PET-OMAD-S (machine-learned potential) gives InGa₂AlP₄ (P-4m2) an elastic modulus C44 of 49.51 GPa, a Poisson's ratio (Hill) of 0.283, an empirically estimated Vickers hardness of 5.761 GPa, a longitudinal sound velocity vl (polycrystalline) of 5.672 km s⁻¹, a polycrystalline transverse sound velocity of 3.120 km s⁻¹ and a Debye temperature ΘD from the average sound velocity of 372.6 K.